When an Ga atom occupying an W site in amorphous Ta40W35Si25 (averaged over sites) is calculated with r²SCAN (remark: a learned potential made the glass), the Bader effective charge of Ga, positive for electron loss is -0.28 e, the volume of the Bader basin of Ga is 14.6 Å^3, the magnetic moment of Ga is 0 Bohr magnetons and the nearest-neighbor distance of Ga is 2.49 Å.
We ran PBEsol on HSE06 geometries on the As–Cl complex (As_{Si}–Cl_{C}) in 4H-CSi (4H polytype, charge -1, spin 1/2, on the hexagonal site of C and the hexagonal site of Si, about C1 symmetry, nucleus: C with 4 Si at 1.87 to 1.89 Å, 4.41 Å from the atom with the most spin) and found that its ¹³C isotropic hyperfine parameter a_iso is 29.7 MHz, its axial component b of the carbon-13 hyperfine tensor (A∥ = a + 2b) is 1.00 MHz and its N↑ − N↓ in the atom's Voronoi cell is 0.014 electrons.
We ran RPBE//rev-vdW-DF2 on the reaction Ni(tmeda)Cl2* + Si* → Ni(tmeda)Cl* + SiCl* on Ni/Si-terminated NiSi(010) (axes b < a < c) (tmeda: tetramethylethylenediamine) (remark: this method puts whole depositions too far uphill; may include a sideways shift of the top layer, which this method favours) and found that its surface reaction energy ΔE, each adsorbate in its own cell is -0.84 eV.
When Ga on Zr's site in monoclinic ZrO2 (space group P21/c) (charge +2, spin 3/2, about C1 symmetry, nucleus: O with 3 Zr at 2.18 to 2.24 Å, 2.62 Å from the atom with the most spin) is calculated with r2SCAN on HSE06 geometries (remark: a lower, rearranged state exists; in a test radical the isotropic part was over 25% off the all-electron value), the isotropic ¹⁷O hyperfine constant A_iso is -29.3 MHz and the axial component of the ¹⁷O hyperfine tensor, (A∥ − A_iso)/2 is -36.5 MHz.
When (111) cleavage through a layer of substitutional Zn on Rh sites in Rh (space group Fm-3m, No. 225) (Zn coverage 4.0 atoms nm⁻² or 1 per 4 primitive 1×1 cells, no net cell charge, cleavage through a 2.19 Å interlayer gap) is calculated with r²SCAN (remark: r2SCAN probably overstates the clean faces' magnetism), the unrelaxed E_sep (opening δ = 0.25 Å) is 0.414 J/m^2, the unrelaxed E_sep (opening δ = 0.45 Å) is 1.032 J/m^2, the unrelaxed E_sep (opening δ = 0.65 Å) is 1.674 J/m^2, the unrelaxed E_sep (opening δ = 0.9 Å) is 2.380 J/m^2, the unrelaxed E_sep (opening δ = 1.4 Å) is 3.363 J/m^2 and the unrelaxed E_sep (opening δ = 2.2 Å) is 4.061 J/m^2.
We ran BEEF-vdW on rev-vdW-DF2 geometries on an ordered monolayer of the phosphonic acid C6H7O3P (R-PO(OH)2 → RPO3H* + ½ H2, R = phenyl) on bare tetragonal W2N(001), of the β-Mo2N type (packing density 3.64 molecules/nm², 2 per supercell) (remark: not checked against measurements) and found that its bare-substrate work function is 4.18 eV.
When the gas-phase dissociative ionization e⁻ + P(SiMe3)Cl2 → PCl2 + SiMe3⁺ + 2 e⁻ is calculated with ωB97M-V//ωB97X-D3(BJ) (remark: not checked against measurements), the thermochemical threshold at 0 K is 9.03 eV.
When the reaction O-Hf(C5H5)(NMe2)2* + H2O → O-Hf(C5H5)(NMe2)(OH)* + HNMe2 (co-reactant's ligand exchange; following O-H* + HfCp(NMe2)3 → O-Hf(C5H5)(NMe2)2* + HNMe2; the grafted Hf is bonded to one O and one OH of the surface) on amorphous HfO2 surface with an OH density of 6.7 nm⁻² (in-plane supercell area 1.19 nm²) is calculated with transition-state theory on r2SCAN+rVV10 (remark: this method missed its lab check on barriers; a higher saddle may lie on the way; one patch of a glass that a learned potential made; the barrier may be largely the molecule's release from another site), the log10 k_ads→TS (k in s⁻¹) at 400 °C is 7.3.
We ran r²SCAN on a Na atom occupying a Ga lattice site (Na_{Ga}) in monoclinic Ga2O3 (octahedral Ga site, neutral charge state) and found that its distance between Na and its nearest O neighbour is 2.06 Å, its 2nd to 3rd shortest Na–O interatomic distance is 2.15 Å, its separation between sodium and its 4th closest neighboring oxygen atom is 2.23 Å, its separation between sodium and its 5th closest neighboring oxygen atom is 2.24 Å and its separation between sodium and its 6th closest neighboring oxygen atom is 2.29 Å.
We ran rev-vdW-DF2 on RuF5 adsorbed on CsCl-type RuSi(110), Ru/Si termination, Cl precoverage 6.2 nm⁻² (slab cell with a surface area of 0.97 nm²) (remark: the surface itself rearranges; an adsorbed state may be short-lived; the search may have missed a lower arrangement of the layer) and found that its closest Ru(ads)–Si(surf) contact is 2.38 Å, its shortest bond from adsorbate Ru to surface Ru is 2.75 Å, its closest F(ads)–Ru(surf) contact is 2.13 Å, its closest F(ads)–Si(surf) contact is 1.73 Å and its longest Ru–F bond in the adsorbed species is 2.34 Å.
We ran r2SCAN+rVV10 on wurtzite GaN co-doped with Zn (8.33% of cation sites) and Zr (8.33% of cation sites) ((0001) film, equibiaxial strain +2%, one SQS realization, cell contents Ga40Zn4Zr4N48) and found that its ECN of N is 3.9 and its average length of bonds to N is 1.982 Å.
When F⁻-mediated scission, with NH4⁺ present, of the Ge-Ge σ bond in GeH(GeH3)(OH)-GeH3 in water (cluster model of germanium) (direct reaction with 1 M pre-associated etchant without forming an adduct, 3 extra explicit solvent waters) is calculated with ωB97M-V/C-PCM//B3LYP-D4 (remark: this method missed its lab check; the change with temperature is unreliable; ωB97M-V's barriers for Ge and SiGe are far above those from measured etch rates), the log10 of the pseudo-first-order Eyring rate constant per bond in s⁻¹ at 80 °C and 1 mol/L preassociated etchant is -7.4.
When the aqueous conversion of [Ce(C6H6O7)(H2O)5]²⁺ (square antiprismatic, singlet, ligand bound by 1 alcohol O and 2 carboxyl O, protonated at carboxyl O ×2) to [Ce(C6H6O7)(H2O)6]²⁺ (tricapped trigonal prismatic, singlet, ligand bound by 1 alcohol O and 2 carboxyl O, protonated at carboxyl O ×2) (balanced by liquid water; ligand, in any protonation state: citrate) is calculated with PBE0-D3(BJ)/SMD//B3LYP-D4 with no outer waters (remark: not checked against measurements), the standard ΔG at 25 °C is 23.4 kJ/mol.
When the band of the torsion of OH bonded to Si (one mode per cell) at the reacting site after the step O-H* + Hf(MeCp)2Me(OMe) → O-Hf(MeCp)Me(OMe)* + MeCpH on hydroxylated (101) face of α-cristobalite SiO2 with 4.9 OH nm⁻² present as single silanols (1.6 nm² per periodic cell) is calculated with r2SCAN+rVV10 (remark: not checked against measurements; the product may have lower forms), the out-of-plane IR intensity per cell is 1.8 km/mol.
When a Cl atom (bonded to Ta, and to 2 Ru of the surface) of intact adsorbed TaCl5 on Ru(0001), with a quarter layer of O in hcp hollows (2×2) (coverage 0.99 per nm²) is calculated with PBEsol ΔSCF on r2SCAN+rVV10 geometries (remark: not checked against measurements), the ΔEB(Cl 2p3/2) + Φ(adsorbate-free surface), relative to the average over 5 Cl bonded to Ta in gaseous TaCl5 is -1.71 eV.
When Pd on N's site in HfN (space group Fm-3m) is calculated with r²SCAN (remark: not checked against measurements), the Pd impurity formation energy, referenced to bulk Pd and N2 is 6.55 eV.